{"compound": "GaAl₅N₆", "space_group": "P31m", "method": "SevenNet-l3i5 (machine-learned potential)", "bulk modulus [GPa]": 192}
{"compound": "(101̄0) Zr₂TiN₃ surface", "space_group": "P3̄m1", "system": "5.5 Å film", "method": "MACE-MPA-0 (machine-learned potential)", "surface energy [J/m2]": 2.45}